DFT (PBEsol) gives Cd1 Hg1 Te6 Zn4 (space group P3m1) a hole mass (harmonic mean over directions) of 0.165 m_e, a shear modulus (Hill average) of 19.05 GPa, a Young's modulus (Hill average) of 50.24 GPa, an elastic constant C11 of 71.72 GPa and an elastic constant C12 of 34.77 GPa.
GFN1-xTB (tight binding) predicts that Al1 B1 Ga2 P4 (space group P3m1) (remark: without LO-TO splitting) has a highest zone-center phonon frequency of 649 cm-1.
SevenNet-l3i5 (machine-learned potential) predicts that Rb4 S4 Se1 Te1 (space group Cm) (lattice fixed to that of Cs4TeSeS4) (remark: without LO-TO splitting) has a highest zone-center phonon frequency of 347 cm-1.
DFT (LDA) gives C1 Sn1 (space group Imm2) (remark: without LO-TO splitting) a highest zone-center phonon frequency of 1040 cm-1.